Simulation summary

| crystal | space group | method | remark | result |
|---|---|---|---|---|
| Tl4As | P4/nbm | r2SCAN+rVV10 | - | number of 6s electrons per thallium atom in filled states 1.6; occupied Tl 6s band center relative to the Fermi level -5.65 eV; number of 6p electrons per thallium atom in filled states 1.4; occupied Tl 6p band center relative to the Fermi level -3.68 eV; number of 4s electrons per arsenic atom in filled states 1.7; occupied As 4s band center relative to the Fermi level -10.32 eV |
| Ca2Rh | C2/m | r2SCAN | - | stiffness matrix element C11 42.3 GPa; stiffness matrix element C12 31.9 GPa; stiffness matrix element C13 26.7 GPa; stiffness matrix element C22 68.9 GPa; stiffness matrix element C23 34.6 GPa; stiffness matrix element C33 54.5 GPa |
| MgHf2 | I4/mmm | r2SCAN | - | mean Bader effective charge QB of Mg 1.22 e |
| BiFe2InO6 | R3 | r2SCAN | - | Curie temperature (Tc) 611 K; mean-field transition temperature TMF 842 K; Weiss constant θ -833 K; spin wave (SW) bandwidth WSW 94 meV |
| Th2Fe2Si2C | C2/m | r2SCAN | - | magnetic moment per atom 0.00 μB per atom |
| Au6Sn2Sb | C2/m | r2SCAN | - | stiffness matrix element C44 7.2 GPa; stiffness matrix element C55 10.1 GPa; stiffness matrix element C66 9.7 GPa; stiffness matrix element C15 -3.0 GPa; stiffness matrix element C25 -5.5 GPa; stiffness matrix element C35 -6.7 GPa |
| Cs3Hg2SnBr9 | P-3m1 | r2SCAN+rVV10 | - | R at λ = 450 nm 15 %; R at λ = 550 nm 9 %; R at λ = 633 nm 7 %; R at λ = 650 nm 7 % |
| Ba2NdUO6 | C2/m | r2SCAN+U | 4f levels left out | calculated smallest valence-to-conduction band separation at the same k-point 2.71 eV; bandgap calculated with spin–orbit coupling (SOC) 2.48 eV |
| Na6AlF12 | R-3 | r2SCAN | - | calculated bandgap 1.13 eV |
| C12H14Cl2N2OSZn | P-1 | r2SCAN+rVV10 | - | number of 2p electrons per nitrogen atom in filled states 3.6; centre of gravity of the occupied N 2p states with respect to the top of the valence band -4.43 eV; number of 1s electrons per hydrogen atom in filled states 0.7; centre of gravity of the occupied H 1s states with respect to the top of the valence band -5.49 eV; number of 3d electrons per zinc atom in filled states 10; centre of gravity of the occupied Zn 3d states with respect to the top of the valence band -4.50 eV |
| CaPdSb | Pnma | r2SCAN | - | D(EF) 0.46 per eV per atom |
| Ag3Au2Ga | Pmm2 | r2SCAN | - | bare Drude plasma energy 6.64 eV; smallest principal value of unscreened ħω_p 6.00 eV; LSPR quality factor −ε′/ε″ (λ = 633 nm) 1.4; solar-weighted absorptance of an optically thick sample 24 %; daylight transmission at 10 nm thickness 34 %; spectral extent of optical hyperbolicity 0.00 eV |
| C5H4CoNO3P | P2_1/c | r2SCAN+rVV10 | - | hole mass parallel to the c-axis 11 m_e |
| Ti6C3O2 | C2/m | r2SCAN | - | ε2 at 0.5 eV excluding the intraband (Drude) term 80; ε2 at 0.75 eV excluding the intraband (Drude) term 62; ε2 at 1 eV excluding the intraband (Drude) term 46; ε2 at 1.25 eV excluding the intraband (Drude) term 31; ε2 at 1.5 eV excluding the intraband (Drude) term 20; ε2 at 2 eV excluding the intraband (Drude) term 15 |
| SrCuSbS3 | P2_1/m | r2SCAN | - | E_form -0.97 eV per atom |
| barium cerium niobate (Ba2CeNbO6) | I4/m | r2SCAN+U | - | magnitude of CQ(Nb) 3.08 MHz; highest NQR transition frequency for Nb 0.514 MHz |